{"compound": "Ti2SiGe", "space_group": "P2/m", "system": "neutral Si vacancy, under +1.5% of biaxial strain in the (001) plane (on the ordered crystal's own axes), 24-atom cell, from the pure elements", "method": "DFT (LDA)", "remark": "doubtful: it includes the strain energy of another functional's geometry", "defect formation enthalpy ΔH_f [eV]": 2.3}
{"compound": "InGaSb2", "space_group": "P3m1", "system": "(11-20) surface, 6.7 Å film", "method": "DFT-PBEsol", "ionisation energy [eV]": 4.9}
{"compound": "cubic ordered CuBr0.25Cl0.75", "space_group": "P-43m", "method": "PBE+SOC", "longitudinal wave velocity of the polycrystalline aggregate [km/s]": 3.762, "polycrystalline transverse sound velocity [km/s]": 1.610, "Debye temperature from elastic constants [K]": 197.0}
{"compound": "orthorhombic ordered PdGe0.5Si0.5", "space_group": "Pmn21", "method": "DFT-PBEsol", "density [g cm⁻³]": 8.580, "mean nearest-neighbor separation [Å]": 2.465, "cell length a [Å]": 3.434, "cell length b [Å]": 5.727, "c [Å]": 6.170, "mean interatomic distance between palladium and its 10 nearest neighbouring atoms [Å]": 2.692}